{"compound": "BaPd2In5", "space_group": "Immm", "method": "r²SCAN", "R at λ = 450 nm [%]": 59, "R at λ = 550 nm [%]": 65, "R at λ = 633 nm [%]": 68, "R at λ = 650 nm [%]": 68}
{"compound": "HfCu2Al5", "space_group": "#139", "method": "r²SCAN", "R at λ = 450 nm [%]": 55, "R at λ = 550 nm [%]": 59, "R at λ = 633 nm [%]": 56, "R at λ = 650 nm [%]": 55}
{"compound": "Y4PtZn2Al", "space_group": "R-3m", "method": "r²SCAN", "R at λ = 450 nm [%]": 50, "R at λ = 550 nm [%]": 48, "R at λ = 633 nm [%]": 50, "R at λ = 650 nm [%]": 50}
{"compound": "Y4Au3Si", "space_group": "#25", "method": "r²SCAN", "R at λ = 450 nm [%]": 45, "R at λ = 550 nm [%]": 49, "R at λ = 633 nm [%]": 55, "R at λ = 650 nm [%]": 56}
{"compound": "PdPtAuAl", "space_group": "#99", "method": "r²SCAN", "R at λ = 450 nm [%]": 48, "R at λ = 550 nm [%]": 60, "R at λ = 633 nm [%]": 67, "R at λ = 650 nm [%]": 67}
{"compound": "Ni5Zn2Al", "space_group": "I4/mmm", "method": "r²SCAN", "R at λ = 450 nm [%]": 50, "R at λ = 550 nm [%]": 60, "R at λ = 633 nm [%]": 65, "R at λ = 650 nm [%]": 66}
{"compound": "Sc3Au2Zn2", "space_group": "#65", "method": "r²SCAN", "R at λ = 450 nm [%]": 37, "R at λ = 550 nm [%]": 44, "R at λ = 633 nm [%]": 55, "R at λ = 650 nm [%]": 59}
{"compound": "Zr3Cu4Zn4", "space_group": "#71", "method": "r²SCAN", "R at λ = 450 nm [%]": 52, "R at λ = 550 nm [%]": 59, "R at λ = 633 nm [%]": 63, "R at λ = 650 nm [%]": 63}
{"compound": "CoAl2", "space_group": "Fd-3m", "method": "r²SCAN", "R at λ = 450 nm [%]": 44, "R at λ = 550 nm [%]": 46, "R at λ = 633 nm [%]": 52, "R at λ = 650 nm [%]": 53}
{"compound": "BaIrCuGa", "space_group": "#160", "method": "r²SCAN", "R at λ = 450 nm [%]": 50, "R at λ = 550 nm [%]": 51, "R at λ = 633 nm [%]": 55, "R at λ = 650 nm [%]": 55}
{"compound": "Ta5GaSn2", "space_group": "#140", "method": "r²SCAN", "R at λ = 450 nm [%]": 49, "R at λ = 550 nm [%]": 50, "R at λ = 633 nm [%]": 53, "R at λ = 650 nm [%]": 53}
{"compound": "CaY2Zr3N6", "space_group": "#12", "method": "r²SCAN", "R at λ = 450 nm [%]": 18, "R at λ = 550 nm [%]": 5, "R at λ = 633 nm [%]": 19, "R at λ = 650 nm [%]": 34}
{"compound": "CaRuAsF", "space_group": "#129", "method": "r²SCAN", "R at λ = 450 nm [%]": 38, "R at λ = 550 nm [%]": 49, "R at λ = 633 nm [%]": 42, "R at λ = 650 nm [%]": 40}
{"compound": "La2Ni3ZnAs4", "space_group": "#115", "method": "r²SCAN", "R at λ = 450 nm [%]": 46, "R at λ = 550 nm [%]": 49, "R at λ = 633 nm [%]": 48, "R at λ = 650 nm [%]": 48}
{"compound": "V2GaC", "space_group": "#160", "method": "r²SCAN", "R at λ = 450 nm [%]": 47, "R at λ = 550 nm [%]": 49, "R at λ = 633 nm [%]": 48, "R at λ = 650 nm [%]": 49}
{"compound": "Ba2Pt5P", "space_group": "#107", "method": "r²SCAN", "R at λ = 450 nm [%]": 46, "R at λ = 550 nm [%]": 48, "R at λ = 633 nm [%]": 50, "R at λ = 650 nm [%]": 49}
{"compound": "Sr7Ge3N2", "space_group": "#65", "method": "r²SCAN", "R at λ = 450 nm [%]": 36, "R at λ = 550 nm [%]": 37, "R at λ = 633 nm [%]": 37, "R at λ = 650 nm [%]": 38}
{"compound": "Ni9InGa2", "space_group": "P4/mmm", "method": "r²SCAN", "R at λ = 450 nm [%]": 57, "R at λ = 550 nm [%]": 69, "R at λ = 633 nm [%]": 68, "R at λ = 650 nm [%]": 68}
{"compound": "La3CO2", "space_group": "#71", "method": "r²SCAN", "R at λ = 450 nm [%]": 17, "R at λ = 550 nm [%]": 22, "R at λ = 633 nm [%]": 24, "R at λ = 650 nm [%]": 26}
{"compound": "Sc2Rh5Si", "space_group": "#55", "method": "r²SCAN", "R at λ = 450 nm [%]": 56, "R at λ = 550 nm [%]": 53, "R at λ = 633 nm [%]": 51, "R at λ = 650 nm [%]": 50}
{"compound": "SrRhO3", "space_group": "#140", "method": "r²SCAN", "R at λ = 450 nm [%]": 32, "R at λ = 550 nm [%]": 43, "R at λ = 633 nm [%]": 44, "R at λ = 650 nm [%]": 44}
{"compound": "Zr2Ta2Rh", "space_group": "#139", "method": "r²SCAN", "R at λ = 450 nm [%]": 57, "R at λ = 550 nm [%]": 56, "R at λ = 633 nm [%]": 59, "R at λ = 650 nm [%]": 60}
{"compound": "Ta4Nb4Tc", "space_group": "#139", "method": "r²SCAN", "R at λ = 450 nm [%]": 56, "R at λ = 550 nm [%]": 53, "R at λ = 633 nm [%]": 53, "R at λ = 650 nm [%]": 53}
{"compound": "Rh2WO6", "space_group": "#136", "method": "r²SCAN", "R at λ = 450 nm [%]": 35, "R at λ = 550 nm [%]": 40, "R at λ = 633 nm [%]": 39, "R at λ = 650 nm [%]": 39}